monoclinic hafnium dioxide (P21/c, no. 14), nitrogen substitutional on oxygen, O site in a shell of 3 Hf, mean radius 2.08 Å, charge states +4 and +3 with net moments of 1 μB and 0 μB respectively, the +4 state being metastable by HISS (remark: it has rearranged away from the named sites; one charge is never the lowest (negative U); this method missed its lab check) => charge-state transition level (+3/+4) referenced to the VBM 1.69 eV, charge-state transition level (+3/+4) under the CBM 4.89 eV
W_Mo–V_S complex in free-standing monolayer 2H-MoS2 by DFT-HSE06 (remark: such values missed their lab check) => charge-state transition level (0/+1) referenced to the VBM -0.20 eV, charge-state transition level (0/+1) under the CBM 2.42 eV, vacuum-aligned ε(+1/0) -6.57 eV, charge-state transition level (-1/0) referenced to the VBM 1.79 eV, charge-state transition level (-1/0) under the CBM 0.44 eV, vacuum-aligned ε(0/-1) -4.59 eV
rutile titanium(IV) oxide (P42/mnm, no. 136), aluminum substitutional on titanium by DD-RSH-CAM (remark: this method missed its lab check) => charge-state transition level (-1/0) referenced to the VBM 0.97 eV, charge-state transition level (-1/0) under the CBM 3.11 eV
Mo substitutional at the Se site of freestanding single-layer 2H-WSe2 by rev-vdW-DF2 (remark: such values missed their lab check) => charge-state transition level (0/+1) referenced to the VBM 0.21 eV, charge-state transition level (0/+1) under the CBM 1.38 eV, vacuum-aligned ε(+1/0) -5.10 eV, charge-state transition level (-1/0) referenced to the VBM 1.37 eV, charge-state transition level (-1/0) under the CBM 0.23 eV, vacuum-aligned ε(0/-1) -3.94 eV
rutile magnesium difluoride, boron interstitial defect by r²SCAN with HSE06 band edges (remark: a lower state may be missing; the host's gap may be too narrow) => charge-state transition level (0/+1) referenced to the VBM 7.27 eV, charge-state transition level (0/+1) under the CBM 2.20 eV, charge-state transition level (-1/0) referenced to the VBM 7.72 eV, charge-state transition level (-1/0) under the CBM 1.74 eV
zinc blende gallium monoarsenide, arsenic antisite on the gallium site, lowest-energy configuration for each charge state by DFT-HSE06 => charge-state transition level (+1/+2) referenced to the VBM 0.47 eV, pressure coefficient of the (+2/+1) charge transition level with respect to the valence band edge 9 meV/GPa, pressure dependence of the (+2/+1) level depth below E_C, d(E_C − E_T)/dP 108 meV/GPa
4H-carborundum (P63mc, no. 186), nitrogen interstitial defect, total spin moment of 1 μB in the +2 charge state and 0 μB in the +1 charge state by DFT-HSE06 => charge-state transition level (+1/+2) referenced to the VBM 0.11 eV, charge-state transition level (+1/+2) under the CBM 3.03 eV
hexagonal boron nitride, chlorine substitutional on nitrogen by DFT-HSE06 (remark: the host's gap may be too narrow) => charge-state transition level (-2/0) referenced to the VBM 4.98 eV, charge-state transition level (-2/0) under the CBM 0.53 eV
adatom of O on free-standing monolayer WS2 (2H) under 2% biaxial compression by r²SCAN+rVV10+SOC (remark: such values missed their lab check) => charge-state transition level (-1/0) referenced to the VBM 2.11 eV, charge-state transition level (-1/0) under the CBM -0.35 eV, vacuum-aligned ε(0/-1) -3.54 eV
wurtzite BeO (P63mc), P on Be's site by DFT-HSE06 (remark: the host's gap may be too narrow) => charge-state transition level (+1/+3) referenced to the VBM 4.45 eV, charge-state transition level (+1/+3) under the CBM 5.11 eV, charge-state transition level (-2/-1) referenced to the VBM 6.78 eV, charge-state transition level (-2/-1) under the CBM 2.79 eV, charge-state transition level (-3/-2) referenced to the VBM 7.05 eV, charge-state transition level (-3/-2) under the CBM 2.51 eV
Pd on Pt's site beside a vacancy of Se in free-standing monolayer 1T-PtSe2 by DFT-HSE06 (remark: such values missed their lab check) => charge-state transition level (-2/-1) referenced to the VBM 2.33 eV, charge-state transition level (-2/-1) under the CBM -0.35 eV, vacuum-aligned ε(-1/-2) -3.80 eV
Ta_Mo–V_Te complex in free-standing monolayer 2H-MoTe2 by rev-vdW-DF2 (remark: such values missed their lab check) => charge-state transition level (0/+1) referenced to the VBM -0.21 eV, charge-state transition level (0/+1) under the CBM 1.32 eV, vacuum-aligned ε(+1/0) -5.29 eV, charge-state transition level (-1/0) referenced to the VBM 0.36 eV, charge-state transition level (-1/0) under the CBM 0.75 eV, vacuum-aligned ε(0/-1) -4.72 eV
B-tantalum(V) oxide (C2/c, no. 15), antimony substitutional on tantalum by DD-RSH-CAM => charge-state transition level (0/+1) referenced to the VBM 1.52 eV, charge-state transition level (0/+1) under the CBM 4.13 eV, charge-state transition level (-2/0) referenced to the VBM 4.51 eV, charge-state transition level (-2/0) under the CBM 1.14 eV
2H-molybdenum(IV) selenide (P63/mmc, no. 194), boron substitutional on selenium by r²SCAN+rVV10 with HSE06 band edges => charge-state transition level (-1/0) referenced to the VBM 0.29 eV, charge-state transition level (-1/0) under the CBM 1.10 eV
2H-aluminium nitride, boron substitutional on aluminum, lowest-energy configuration for each charge state by DFT-r2SCAN (remark: not checked against measurements) => charge-state transition level (0/+1) referenced to the VBM 0.07 eV, pressure coefficient of the (+1/0) charge transition level with respect to the valence band edge -34 meV/GPa, pressure dependence of the (+1/0) level depth below E_C, d(E_C − E_T)/dP 76 meV/GPa
greenockite (cadmium(II) sulfide), iron interstitial defect by DD-RSH-CAM (remark: a lower state may be missing; less sure for a partly filled d or f shell; a charge may not be stable; the guest may have taken a host atom's site; this method missed its lab check) => charge-state transition level (+2/+3) referenced to the VBM 0.20 eV, charge-state transition level (+2/+3) under the CBM 2.61 eV
interstitial O inside the layer in free-standing monolayer BiOCl by rev-vdW-DF2 (remark: the same atoms are lower as another defect; such values missed their lab check) => charge-state transition level (0/+2) referenced to the VBM 0.17 eV, charge-state transition level (0/+2) under the CBM 2.58 eV, vacuum-aligned ε(+2/0) -7.49 eV
O_i in a-In-Ga-Zn-O (In:Ga:Zn = 1:2:1), peroxide dumbbell when relaxed at charge 0, O–Ga 1.91/2.11 Å at one end, O–Ga 1.95 Å and O–Zn 2.03 Å at the other by DFT-r2SCAN (remark: a learned potential made the glass; not checked against measurements, and a related check on crystals missed; one site in one model; includes a lasting rearrangement of the glass) => charge-state transition level (-2/0) referenced to the VBM 0.70 eV
rutile germanium oxide, cobalt substitutional on germanium, lowest-energy configuration for each charge state by DFT-HSE06 (remark: not checked against measurements) => charge-state transition level (-1/0) referenced to the VBM 1.15 eV, pressure coefficient of the (0/-1) charge transition level with respect to the valence band edge 13 meV/GPa, pressure dependence of the (0/-1) level depth below E_C, d(E_C − E_T)/dP 40 meV/GPa
zinc blende gallium monophosphide, vacant phosphorus site complexed with a hydrogen interstitial defect, lowest-energy configuration for each charge state by DFT-r2SCAN (remark: not checked against measurements) => charge-state transition level (-1/0) referenced to the VBM 1.32 eV, pressure coefficient of the (0/-1) charge transition level with respect to the valence band edge 3 meV/GPa, pressure dependence of the (0/-1) level depth below E_C, d(E_C − E_T)/dP -22 meV/GPa
alpha-Al2O3 (R-3c), interstitial H next to interstitial H, in its lowest form at each charge by DFT-r2SCAN (remark: not checked against measurements) => charge-state transition level (0/+2) referenced to the VBM 3.20 eV, pressure coefficient of the (+2/0) charge transition level with respect to the valence band edge -11 meV/GPa, pressure dependence of the (+2/0) level depth below E_C, d(E_C − E_T)/dP 61 meV/GPa
alpha-gallia (R-3c, no. 167), arsenic substitutional on gallium by G0W0@r²SCAN + r²SCAN relaxation energies (remark: the host's gap may be too narrow; not converged with the cell's size; not checked against measurements) => charge-state transition level (0/+2) referenced to the VBM 3.80 eV
ordered Hf0.5Zr0.5O2 (Pc, no. 7), fluorine substitutional on oxygen complexed with a vacant zirconium site, alloy with ordered site occupancies, energetically preferred defect structure taken separately for each charge by DD-r²SCAN (remark: its two charges lie on unlike sites or axes; not checked against measurements) => charge-state transition level (-3/-1) referenced to the VBM 1.99 eV, pressure coefficient of the (-1/-3) charge transition level with respect to the valence band edge 7 meV/GPa, pressure dependence of the (-1/-3) level depth below E_C, d(E_C − E_T)/dP 6 meV/GPa
ferroelectric LiNbO3 (R3c), interstitial H by DFT-HSE06 (remark: a lower state may be missing; the carriers may be the host's own; a charge may not be stable; the host's gap is unsure; not checked against measurements) => charge-state transition level (-1/0) referenced to the VBM 4.78 eV, charge-state transition level (-1/0) under the CBM 0.45 eV
N_O in amorphous In-Ga oxide (In:Ga = 1:2), O site with d(O–Ga) = 1.78 Å and d(O–In) = 2.05, 2.12 Å in the defect-free cell by DFT-HSE06 (remark: a learned potential made the glass; not checked against measurements, and a related check on crystals missed; one site in one model; includes a lasting rearrangement of the glass) => charge-state transition level (-1/+1) referenced to the VBM 1.58 eV
hafnon (hafnium(IV) silicate), aluminum substitutional on hafnium by r²SCAN with HSE06 band edges + a polaron self-interaction correction (remark: a charge may not be stable; the host's gap may be too narrow; the carriers probably lie mostly on the host's atoms; this method missed its lab check) => charge-state transition level (-1/0) referenced to the VBM 1.32 eV, charge-state transition level (-1/0) under the CBM 5.92 eV
interstitially incorporated Mo in amorphous Ta2O5, averaged over cells with only the lowest-energy site of each counted by DFT-r2SCAN (remark: not checked against measurements; a learned potential made the glass) => charge-state transition level (+5/+6) referenced to the VBM 1.63 eV, charge-state transition level (+4/+5) referenced to the VBM 2.14 eV, charge-state transition level (+3/+4) referenced to the VBM 2.66 eV, charge-state transition level (+2/+3) referenced to the VBM 2.71 eV, charge-state transition level (+1/+2) referenced to the VBM 3.00 eV, charge-state transition level (0/+1) referenced to the VBM 3.39 eV
beta-trisilicon tetranitride (P63/m, no. 176), carbon substitutional on nitrogen complexed with an oxygen interstitial defect, lowest-energy configuration for each charge state by DD-r²SCAN (remark: not checked against measurements) => charge-state transition level (-1/0) referenced to the VBM 2.02 eV, pressure coefficient of the (0/-1) charge transition level with respect to the valence band edge -6 meV/GPa, pressure dependence of the (0/-1) level depth below E_C, d(E_C − E_T)/dP 20 meV/GPa
zirconium oxide (P42/nmc, no. 137), fluorine interstitial defect by DD-RSH-CAM (remark: a lower state may be missing; this method missed its lab check) => charge-state transition level (+1/+3) referenced to the VBM 2.25 eV, charge-state transition level (+1/+3) under the CBM 4.41 eV, charge-state transition level (-1/+1) referenced to the VBM 2.81 eV, charge-state transition level (-1/+1) under the CBM 3.85 eV
As2Se3 (C2/m), interstitial C by DD-RSH-CAM (remark: a lower state may be missing; a charge may not be stable; this method missed its lab check) => charge-state transition level (+2/+4) referenced to the VBM 0.02 eV, charge-state transition level (+2/+4) under the CBM 0.92 eV
interstitial O in amorphous InGaZnO4 of low density (4.75 g/cm³), at a site where it rests at charge 0 as a peroxide ion, with O bonded to Ga at 1.90 Å, In at 2.28 Å, and O bonded to Zn at 2.15 Å, In at 2.25 Å, In at 2.26 Å by DFT-r2SCAN (remark: a learned potential made the glass; not checked against measurements, and a related check on crystals missed; one site in one model; includes a lasting rearrangement of the glass) => charge-state transition level (-2/0) referenced to the VBM 0.54 eV
cubic indium sesquioxide, copper substitutional on indium, In site in a shell of 6 O, mean radius 2.19 Å, charge states 0 and -1 with net moments of 2 μB and 1 μB respectively, the 0 state being metastable by HISS (remark: this method missed its lab check) => charge-state transition level (-1/0) referenced to the VBM 1.43 eV, charge-state transition level (-1/0) under the CBM 2.11 eV